orthorhombic La₃Ir₂Ga₂ (Pbcm) | DFT (r2SCAN) | theoretical bandgap: 0.00 eV
TlLaI (R-3m) | hybrid DFT (HSE06) | theoretical bandgap: 0.53 eV
orthorhombic RbNdF₄ (Pnma) | hybrid DFT (HSE06) (remark: 4f levels left out) | theoretical bandgap: 9.14 eV
tetragonal ordered InSb₀.₅P₀.₅ (I-42d) | hybrid DFT (HSE06) | theoretical bandgap: 0.76 eV
Li2PdF5 (Cmcm) | hybrid DFT (HSE06) | theoretical bandgap: 2.87 eV
TaNb2Se6 (C2/m) | hybrid DFT (HSE06) | theoretical bandgap: 0.00 eV
triclinic C₁₄H₁₈Cl₂N₂Pd (P-1) | hybrid DFT (HSE06) | theoretical bandgap: 4.10 eV
pyrite-type ZnSe₂ | hybrid DFT (HSE06) | theoretical bandgap: 1.66 eV
monoclinic Li₂Fe(SO₄)₂ | hybrid DFT (HSE06) | theoretical bandgap: 4.21 eV
cubic SrTiF₆ (Fm-3m) | hybrid DFT (HSE06) | theoretical bandgap: 7.16 eV
triclinic MgFe₃Cr₂V(PO₄)₆ (P1) | hybrid DFT (HSE06) | theoretical bandgap: 1.69 eV
monoclinic Pb₃Fe₂(PO₄)₄ (P2₁/c) | hybrid DFT (HSE06) | theoretical bandgap: 3.59 eV
tetragonal Tl₂CuAuSe₄ (I-4) | hybrid DFT (HSE06) | theoretical bandgap: 0.00 eV
tetragonal Ca₂MgIr₃Ge₄ (P-4m2) | DFT (r2SCAN) | theoretical bandgap: 0.00 eV
orthorhombic ordered Mg₀.₂₅Cd₀.₇₅O (Pmmm) | hybrid DFT (HSE06) | theoretical bandgap: 1.28 eV
Sc2NbCu (P4/mmm) | DFT (r2SCAN) | theoretical bandgap: 0.00 eV
Ba3GaSb3 (Pnma) | hybrid DFT (HSE06) | theoretical bandgap: 0.83 eV
Ba6Bi4O (P4/mnc) | hybrid DFT (HSE06) | theoretical bandgap: 0.27 eV
orthorhombic La₇GeN₅ (Cmcm) | hybrid DFT (HSE06) | theoretical bandgap: 0.00 eV
tetragonal Pd₂CuBi (P4/mmm) | DFT (r2SCAN) | theoretical bandgap: 0.00 eV
tetragonal K₄Nb₈SiO₁₈(PO₄)₄ (P-4m2) | hybrid DFT (HSE06) | theoretical bandgap: 3.49 eV
orthorhombic Ag₄BrClF₂ (Pmmn) | hybrid DFT (HSE06) | theoretical bandgap: 1.79 eV
cubic ordered ZnSe₀.₈₇₅S₀.₁₂₅ (F-43m) | hybrid DFT (HSE06) | theoretical bandgap: 2.47 eV
triclinic C₇H₈O₂S (P-1) | hybrid DFT (HSE06) | theoretical bandgap: 3.55 eV